BHF2(a) → BHF(a) + F(a) on the W(110) facet by r²SCAN+rVV10//rev-vdW-DF2 (remark: not checked against measurements) => reaction energy for separately adsorbed reactants and products -0.31 eV
S substituting for Ru at the Σ3 (112)[1-10] symmetric tilt grain boundary in CsCl-type RuAl, 1.15 solute atoms/nm² by DFT (PBEsol) (remark: not checked against measurements) => E_seg at the most stable site vs. the same site type in bulk RuAl (negative if bound) -1.00 eV
tetragonal (P42/nmc) ZrO2 doped with Si on 6.25% of the cation sites, plus uncompensated vacancies on 1.56% of the O sites, cell and ions relaxed to zero stress, single Zr30Si2O63 SQS cell by DFT (PBEsol) (remark: the same calculation in r2SCAN+rVV10 missed its lab check) => mean strain-clamped static permittivity, electronic plus ionic 42.1, minimum principal static dielectric constant (clamped, constant strain) 24.7, intermediate principal static κ at fixed strain 44.9, maximum principal static dielectric constant, strain-clamped 56.6
a-Si3N4 surface bearing 4.3 NH2 groups and 4.3 NH groups per nm², inhibitor layer of trichloro(propyl)silane (bound by Si(nPr)Cl3 + H* → SiC3H7Cl2* + HCl), 1.16 nm² surface unit cell by r²SCAN+rVV10 (remark: this method missed its lab check on layers' densities and losses; one patch of a glass that a learned potential made; sensitive to the site; the slab has a lower form) => areal density at saturation (limit: no sites left, or further molecules bound more than 0.8 eV less strongly than the first) 2.6 molecules per nm²
supported Ag_3 cluster on bare InP(110), lowest-energy structure found, unreacted with the surface by r²SCAN+rVV10 (remark: this method missed its lab check) => average adatom–adatom binding energy per atom of the cluster, isolated-adatom reference (positive = attractive) 0.42 eV, ΔE for detaching one adatom to infinite separation on the surface 0.23 eV, energy per atom relative to the bulk metal 0.80 eV, average energy per atom needed to remove all atoms of the cluster from the surface to vacuum as free atoms 2.37 eV
Co diffusion along the Σ5 (210)[001] symmetric tilt grain boundary in bcc Nb by RPBE (remark: the same calculation in r2SCAN missed its lab check) => migration barrier of the Co_Nb–V_Nb complex in the [001] direction 1.70 eV, migration barrier of the Co_Nb–V_Nb complex in the [1-20] direction 2.08 eV, Co interstitial(cy) migration barrier along [001] 1.16 eV
the aqueous cleavage of the Si-N bond of Si(NH2)(OH)2-NH2 (a cluster model of silicon nitride) by HF, 3 further explicit waters, etchant at 1 mol/L, associative path by r²SCAN-D4/SMD//B3LYP-D4 (remark: this method missed its lab check; ωB97M-V's Si-N barriers are far below those from measured etch rates) => ΔG‡(25 °C, largest rise from reactants or any earlier minimum) 26.3 kJ/mol, lg(k/s⁻¹) per bond from Eyring theory at 25 °C and c(etchant) = 1 mol/L 8.2
N + Au system (two neutral atoms in free space), spin-polarized (unrestricted), lowest state found by scalar-relativistic r²SCAN => spin-squared expectation value ⟨S²⟩ at 0.2 Å 0.00, spin-squared expectation value ⟨S²⟩ at 0.25 Å 0.00, spin-squared expectation value ⟨S²⟩ at 0.3 Å 0.00, spin-squared expectation value ⟨S²⟩ at 0.35 Å 0.00, spin-squared expectation value ⟨S²⟩ at 0.4 Å 0.00, spin-squared expectation value ⟨S²⟩ at 0.45 Å 2.01
the aqueous conversion of [VO2(H2PO4)(OH)]⁻ (tetrahedral, singlet, ligand bound by 1 phosphoryl O, protonated at phosphoryl O ×2) to [VO(HPO4)(OH)2]⁻ (square pyramidal, singlet, ligand bound by 2 phosphoryl O, protonated at phosphoryl O), balanced by liquid water; ligand, in any protonation state: phosphate by r²SCAN-D4/SMD//B3LYP-D4 with no outer waters (remark: not checked against measurements) => standard Gibbs free energy change at 25 °C 6.2 kJ/mol
tetragonal (P42/nmc) ZrO2 with Ba on 6.25% of the cation sites and compensating vacancies on 3.12% of the O sites, stress-free, one quasi-random Zr30Ba2O62 cell by DFT-LDA (remark: not checked against measurements; the tetragonal cell is distorted, and is tetragonal only on average) => ε_∞ (mean) 5.49
amorphous HfO2/amorphous In3GaZn2O8 heterostructure, Zn atom (bonded to 3 O at 1.87 to 2.06 Å and 1 N at 1.94 Å; bonded to the added N; 1.3 Å into the amorphous In3GaZn2O8 from the interface) at N on O's site with added H (charge +2; 1.6 Å into the amorphous In3GaZn2O8 from the interface) in a stack by r²SCAN ΔSCF on HSE06 geometries (remark: atoms' shifts narrowly missed their lab check; one small model of the interface; includes a wider rearrangement of the stack; a lower structure may be missing) => E_B(Zn 2p, with defect) − E_B(Zn 2p, same atom without defect) 0.08 eV
gas-phase dissociative ionization e⁻ + Ru(C4H6) → Ru + 1,3-C4H6⁺ + 2 e⁻, ligand: butadiene by B2GP-PLYP-D3(BJ)//ωB97X-D3(BJ) (remark: not checked against measurements; an atom's spin-orbit lowering may be too small) => thermochemical onset at 0 K 11.35 eV
monoclinic HfO2 (P21/c, No. 14), Mo atom occupying a Hf lattice site, total magnetic moment 1 μB for q = -3 and 0 μB for q = -4, metastable configuration at q = -3 by DD-r²SCAN (remark: one charge is never the lowest (negative U); the host also self-traps holes; such values missed their lab check) => luminescence band width at 0 K for capture of a hole by the defect with charge -4 0.48 eV
Si DB with three O nearest neighbours near the Si(001)/SiO2 interface (model #3), 3.6 Å into the amorphous SiO2 from interface 2, total charge 0, reaction: Si-H + HF → Si-F + H2 by RPBE (remark: one path at one site in one model; not checked against measurements) => IS energy vs. isolated neutral passivated site + HF(g) -0.03 eV, final-state energy relative to the isolated neutral passivated site and gas-phase HF -0.89 eV, reaction energy at infinite separation of reactants and products -1.20 eV
an isolated pair of neutral As and Sr atoms, lowest electronic state found, classical scattering by the repulsive part of the potential, by centre-of-mass energy by scalar-relativistic CCSD(T) (remark: not checked against measurements) => diffusion cross-section Q⁽¹⁾ at E = 100 eV 4.60 Å², diffusion cross-section Q⁽¹⁾ at E = 300 eV 2.76 Å², diffusion cross-section Q⁽¹⁾ at E = 1000 eV 1.46 Å², diffusion cross-section Q⁽¹⁾ at E = 3000 eV 0.772 Å²
Y–O bond cleavage in Y(OH)2(H2O)-OY(OH)2(H2O) (a cluster model of Y2O3) by HF2⁻ in aqueous solution, 3 additional explicit waters, etchant concentration 1 mol/L, via initial coordination of the entering group to the metal by ωB97M-V/C-PCM//B3LYP-D4 (remark: this method missed its lab check; includes the metal's uptake of water; the metal may hold too few waters; forms with a further bridge, which can be much lower, were left out) => relative Gibbs energy of the post-reaction complex (25 °C, separated reactants as zero) -127.6 kJ/mol